Simulation summary

PbFCl-type NdSeF was studied in r2SCAN0, where its net magnetization equals 1.00 Bohr magnetons per atom.